According to r2SCAN with half a core hole, a hydroxyl's O at interstitial H (charge +1) in a-In–Ga–Zn–O with cation ratio In:Ga:Zn = 1:1:2 (remark: such values missed their lab check; a learned potential made the glass; some sites include a lasting rearrangement of the glass) has a mean shift of the O K-edge absorption onset for the 3 sites coordinated by 1 Ga and 1 Zn, relative to the same atom in the defect-free structure of 2.13 eV, a mean shift of the O K-edge absorption onset for the 4 sites coordinated by 2 In and 1 Zn, relative to the same atom in the defect-free structure of 2.17 eV, a mean shift of the O K-edge absorption onset for the 3 sites coordinated by 1 In and 2 Zn, relative to the same atom in the defect-free structure of 2.24 eV, a shift in the centre of gravity of the O K-edge absorption with respect to the same atom in the absence of the defect, mean across 16 sites of 1.38 eV, a minimum signed shift among 16 sites of the O K-edge NEXAFS centroid from that of the same atom in the defect-free cell of 0.86 eV and a shift in the center of gravity of the O K-edge absorption spectrum relative to the same atom in the defect-free structure, highest value among 16 sites of 1.77 eV. According to ωB97M-V//ωB97X-D3(BJ), the electron-induced cleavage of a free W(CO)2(NO) molecule into neutral W(CO)(NO), the CO⁺ fragment ion and 2 outgoing electrons (remark: not checked against measurements) has an Eth (thermochemical, 0 K) of 16.05 eV. According to B3LYP-D4/C-PCM with 12 explicit outer waters, aqueous C5H6N⁺ (singlet; ligand, in any protonation state: pyridine) has an average hydrogen-bond number ⟨NHB⟩ (donor: solute, acceptor: outer waters) of 1 and an average number of solute–outer water hydrogen bonds with the solute as acceptor of 0.0. At the scalar-relativistic r2SCAN level, a pair of neutral Ir and Pt atoms in vacuum (lowest electronic state found, unrestricted calculation) shows a spin-squared expectation value ⟨S²⟩ at 1 Å of 3.76, a spin-squared expectation value ⟨S²⟩ at 1.1 Å of 3.76, a spin-squared expectation value ⟨S²⟩ at 1.2 Å of 0.76, a spin-squared expectation value ⟨S²⟩ at 1.3 Å of 0.76, a spin-squared expectation value ⟨S²⟩ at 1.4 Å of 0.76 and a spin-squared expectation value ⟨S²⟩ at 1.5 Å of 0.76. According to DFT-r2SCAN, the asymmetric Σ3 (77-5)/(-1 -1 11) tilt boundary about [1-10] in rock-salt-structured TiN has a radius of the largest empty sphere, measured to the nearest atom center of 2.00 Å. At the rev-vdW-DF2 level, the band of the symmetric N-H stretch of weakly hydrogen-bonded NH2 bonded to Si (2 modes per cell) at the reacting site after the step N-H* + Hf(MeCp)2Me(OMe) → N-Hf(MeCp)2(OMe)* + CH4 on β-Si3N4(0001) with 6.0 NH2 and 6.0 NH per nm² (1.5 nm² cell) (remark: such values missed their lab check in r2SCAN+rVV10; the product may have lower forms) shows an intensity-weighted harmonic frequency ΣI_iω_i/ΣI_i of 3382 cm⁻¹. According to r2SCAN+rVV10, an orthorhombic (Pca2_1) Hf0.5Zr0.5O2(001) ferroelectric capacitor with Nb-terminated NbN(111) electrodes at zero bias (8 cation planes thick, ordered alloy, rock-salt NbN strained to fit the film, abrupt single-domain model, polarization counted from cubic fluorite, at the interface that the polarization points toward) (remark: not checked against measurements; an electrode reconstructed; the film reconstructed here) has a N_contacts/A for Zr(film)–Nb(electrode) of 12.6 per nm², a closest Zr(film)···Nb(electrode) contact of 2.95 Å and an average Zr–Nb contact length (Zr in the film, Nb in the electrode) of 3.22 Å. At the DFT-HSE06 level, V_O–H complex near the a-HfO2/a-InGaZnO4 interface (distance from interface 1 into the amorphous InGaZnO4: 2.4 Å) (remark: one site in one model; includes a wider rearrangement of the stack; a lower structure may be missing; the passivant doesn't stay bonded at the defect; its depth differs with its charge; not checked against measurements) shows a binding energy relative to interstitial H 5.8 Å into amorphous InGaZnO4, bound positive, Fermi level at the amorphous InGaZnO4 valence band edge of 0.08 eV, a binding energy (positive if bound) relative to interstitial H 5.8 Å into the amorphous InGaZnO4, Fermi level at mid-gap of amorphous InGaZnO4 of 0.08 eV and a binding energy (positive if bound) relative to interstitial H 5.8 Å into the amorphous InGaZnO4, Fermi level at the CBM of amorphous InGaZnO4 of 0.08 eV. According to r2SCAN+rVV10, an inhibitor layer of pivalic acid (bound by tBuCOOH + OH* → C5H9O2* + H2O) on amorphous SiO2 with 4.1 OH per nm² (1.45 nm² cell, 0.7 molecules per nm²) (remark: one patch of a glass that a learned potential made; the slab has a lower form) has a slab HOMO energy vs. vacuum of -7.57 eV and a lowest unoccupied state of the slab, referenced to vacuum of -1.85 eV. At the HSE06 on r2SCAN geometries level, a Zn atom (bonded to 4 O; 3.97 Å from the defect) at an O vacancy (charge 0; the missing O was bonded to 3 Ga; nearest metals Ga at 1.7 Å, Ga at 1.9 Å, Ga at 2.4 Å, Ga at 2.8 Å and Zn at 3.3 Å) in a-InGaZnO4 (cooling rate 3 K/ps) (remark: such values missed their lab check; a learned potential made the glass) shows a nuclear quadrupole coupling constant C_Q of ⁶⁷Zn of 31.7 MHz. According to scalar-relativistic PBE0, a pair of neutral Li and Ba atoms in vacuum (pair energy minus the sum of the isolated-atom energies, lowest state found) (remark: not checked against measurements) has an interaction energy ΔE_int at 0.35 Å of 968.3 eV, an interaction energy ΔE_int at 0.4 Å of 704.9 eV, an interaction energy ΔE_int at 0.45 Å of 528.7 eV, an interaction energy ΔE_int at 0.5 Å of 404.5 eV, an interaction energy ΔE_int at 0.6 Å of 243.8 eV and an interaction energy ΔE_int at 0.7 Å of 151.9 eV. According to r2SCAN+rVV10//rev-vdW-DF2, bond scission in Si3H8* yielding SiH3SiHSiH3* + H* on TiSi2(111) (Strukturbericht C54, Si-terminated, 8.8 preadsorbed Si* per nm²) (A = 1.36 nm²) (remark: the same calculation in rev-vdW-DF2 missed its lab check on clean surfaces' barriers) has an activation barrier relative to the adsorbed reactant of 0.81 eV, a transition-state energy relative to the separately adsorbed products of 1.70 eV and a transition-state energy relative to the gas-phase reactant of 0.34 eV. According to ωB97M-V/SMD//B3LYP-D4, the aqueous oxidation of the Ge-Si bond of Ge(SiH3)3-SiH3 (a cluster model of SiGe) by H2O2 (3 further explicit waters, etchant at 1 mol/L, one-step oxidation) (remark: this method missed its lab check; the change with temperature is unreliable; ωB97M-V's barriers for Ge and SiGe are far above those from measured etch rates) has a free energy of activation ΔG_act (80 °C, max. rise from reactants or any prior minimum) of 132.6 kJ mol⁻¹ and a per-bond log10 TST rate (rate in s⁻¹) for 1 M etchant at T = 80 °C of -6.7. At the DFT-r2SCAN level, off-center Cl on the V site in vanadium disilicide (P6222, #180) (remark: not checked against measurements) shows a formation energy relative to the most stable Cl site in the extreme V-rich limit, where a native defect has zero formation energy of 4.34 eV, a formation energy relative to the most stable Cl site in the extreme Si-rich limit, where a native defect has zero formation energy of 0.00 eV and a relative formation energy of Cl (most stable site = 0) at chemical potentials midway between the two limits of 1.71 eV. At the scalar-relativistic r2SCAN level, a pair of neutral Ca and Pt atoms in vacuum (pair energy minus the sum of the isolated-atom energies, lowest state found) (remark: not checked against measurements; lacks spin-orbit coupling, which matters here) shows an interaction energy ΔE_int at 1 Å of 143.6 eV, an interaction energy ΔE_int at 1.1 Å of 88.81 eV, an interaction energy ΔE_int at 1.2 Å of 54.60 eV, an interaction energy ΔE_int at 1.3 Å of 32.80 eV, an interaction energy ΔE_int at 1.4 Å of 18.86 eV and an interaction energy ΔE_int at 1.5 Å of 9.993 eV. According to DD-PBE0 on HSE06 geometries, Si on Al's site next to interstitial H in α-Al2O3 (R-3c) (charge -1, spin 1/2, about C3 symmetry, nucleus: Si with 1 H at 1.41 Å and 3 O at 1.80 Å, part of the defect and with the most spin) (remark: the isotropic part lacks core polarization) has a ²⁹Si isotropic hf coupling (Axx + Ayy + Azz)/3 of -2194 MHz and an anisotropic ²⁹Si hyperfine constant b (A∥ = a + 2b) of -54.9 MHz.